With RPBE//rev-vdW-DF2, we obtain for the reaction CCHCHCCCHO* → CCHCHCCCO* + H* on Ir(211) (remark: not checked against measurements) a reaction energy (each species adsorbed separately) of -0.32 eV.

With LAK on r2SCAN geometries, we obtain for an O atom (of a hydroxyl; neighbours Zn at 1.99 Å (which has 4 O), In at 2.28 Å (6 O), In at 2.38 Å (4 O); H at 0.975 Å; 0.97 Å from the defect) at interstitial H (charge -1; as a hydroxyl; nearest metals Zn at 2.4 Å, In at 2.6 Å, In at 2.8 Å, In at 2.9 Å and In at 3.1 Å) in amorphous In-Ga-Zn oxide (In:Ga:Zn = 5:1:6) (remark: such values missed their lab check; a learned potential made the glass; metals trap two of the electrons, and in HSE06 such forms are almost never as stable as charge +1; includes a lasting rearrangement of the glass) a quadrupole coupling C_Q of ¹⁷O of -5.78 MHz and a field-gradient asymmetry η of 0.49.

Calculations on the reaction CCHCHCCHC* → CHCCHCHC* + C* on Rh(111) precovered with 4.0 CO per nm² (surface cell area 1.01 nm²) with harmonic transition-state theory on r2SCAN+rVV10//rev-vdW-DF2 (remark: the same calculation in rev-vdW-DF2 missed its lab check on clean surfaces' barriers; the slab's lower magnetic state isn't used) yield a log10 of the forward rate constant in s⁻¹ (200 °C) of -1.7, a log10 of the forward rate constant in s⁻¹ (300 °C) of 1.0, a log10 of the forward rate constant in s⁻¹ (400 °C) of 2.9 and a log10 of the backward rate constant in s⁻¹ (300 °C, per site at unit coverages) of 1.6.

With rev-vdW-DF2, we obtain for CH2CNC adsorbed on Ru(0001) precovered with 3.9 N per nm² (1.02 nm² cell) (remark: this method missed its lab check on clean surfaces; the layer rearranges into a higher form than its reference, and a lower one may exist; the search may have missed a lower arrangement of the layer) a formation energy (against CH4(g), NH3(g) and H2(g)) of 4.34 eV and a change in adsorption energy from the clean surface (positive if weaker) of 0.61 eV.

With DFT-HSE06, we obtain for Al on Si's site next to As on Si's site in α-quartz SiO2 (P3221) (charge +1, spin 1/2, about C1 symmetry, nucleus: O with 2 Si at 1.60 to 1.63 Å, 2.62 Å from the atom with the most spin) (remark: HSE06, which gave the structure, may spread the hole too far) a principal ¹⁷O hyperfine value (smallest in size) of 2.34 MHz, a principal ¹⁷O hyperfine value (middle in size) of 2.77 MHz, a principal ¹⁷O hyperfine value (largest in size) of -9.88 MHz and a core-polarization part of the isotropic ¹⁷O hyperfine coupling of 3.31 MHz.

With r2SCAN+rVV10, we obtain for a C atom (bonded to 3 H and O; one of 4 alike) of gaseous tetramethoxozirconium (Zr(OMe)4) (molecule in vacuo) a shortest bond length C-H of 1.09 Å, a longest bond length C-H of 1.10 Å and a bond length C-O of 1.39 Å.

With r2SCAN+rVV10//rev-vdW-DF2, we obtain for the reaction NiCl2* + SiH3* → NiCl* + SiH3Cl* on Ni-terminated δ-Ni2Si(100) (axes b < a < c) (remark: this method puts whole depositions too far uphill) a reaction energy (each species adsorbed separately) of 0.45 eV.

Calculations on a full inhibitor layer of butanethiol (bound by BuSH + OH* → C4H9S* + H2O) on hydroxylated (0001) surface of hexagonal La$_2$O$_3$ with 10.0 OH groups per nm² (1.20 nm² supercell, coverage of 5.8 molecules/nm²) with optB88-vdW//r2SCAN+rVV10 (remark: r2SCAN+rVV10 missed its lab check on layers' densities and losses; the slab has a lower form) yield a mean reaction energy per molecule of -0.17 eV and a reaction energy of putting back the most weakly held molecule of -0.08 eV.

Calculations on the reaction Si-CH3 + H2S → Si-SH + CH4 of one molecule with one Si-CH3 bond in amorphous SiCN:H dielectric whose H atomic fraction is 39% (represented by Si$_{36}$N$_{22}$C$_{28}$H$_{54}$) (at the bond with the lowest TS energy found) with r2SCAN on r2SCAN+rVV10 geometries (remark: barely checked against measurements; the glass is a bond-switching model; probably about 0.2 eV too low, to judge by coupled cluster on molecules; a higher saddle may lie on the way) yield an activation barrier (from the molecule's lowest state beside the bond) of 1.61 eV.

With CCSD(T)//ωB97X-D3(BJ), we obtain for the gas-phase dissociation Zn(OtBu) → Zn + OtBu (remark: not checked against measurements) a bond dissociation energy at 0 K of 1.49 eV.

With RPBE//rev-vdW-DF2, we obtain for C5H5 adsorbed on Co(0001) (surface cell area 0.85 nm²) (remark: not checked against measurements; a forced packing, past saturation) a mean formation energy per adsorbate (4.7 per nm², against CH4(g) and H2(g)) of 7.60 eV.

With DFT-PBEsol, we obtain for the band of the Si-N stretch of NH bonded to Hf and Si (2 modes per cell) at the reacting site after the step N-H* + Hf(NEtMe)4 → N-Hf(NEtMe)3* + HNEtMe on NH$_2$/NH-terminated β-Si$_3$N$_4$(0001) (6.0 NH$_2$ nm⁻², 6.0 NH nm⁻²) (cell area 1.5 nm²) (remark: the product may have lower forms) a mean length of the stretching bonds of 1.715 Å.

Calculations on the reaction 1/2 S2(g) → S(surface) on Al(110) + 2.2 S/nm² (adsorbed on the bare surface) (0.90 nm² surface cell) with RPBE//r2SCAN+rVV10 (remark: r2SCAN+rVV10 missed its lab check) yield a mean reaction energy (from zero up to this coverage) of -2.03 eV and a mean reaction energy (from 1.1 per nm² up to this coverage) of -1.90 eV.

With DFT-r2SCAN, we obtain for interstitial Ag in TiAlN2 (I41/amd) (an ordered alloy) a Bader charge of Ag of -0.13 e, a magnetic moment of Ag of 0.0 μB, a relaxation volume of 28.0 Å³, a shortest Ag-N distance of 1.96 Å, a shortest Ag-Al distance of 2.20 Å and a shortest Ag-Ti distance of 2.40 Å.

Calculations on polar orthorhombic (Pca21) ZrO2 with Ce on 12.5% of the cation sites (stress-free, one quasi-random Zr28Ce4O64 cell) with DFT-r2SCAN (remark: not checked against measurements) yield a mean optical permittivity of 5.29.

With rev-vdW-DF2, we obtain for Ti(NH$_2$)F$_2$ adsorbed on TiN(100) exposing both N and Ti atoms (remark: this method missed its lab check) a formation energy (against Ti(s), HF(g), NH3(g) and H2(g)) of -5.08 eV.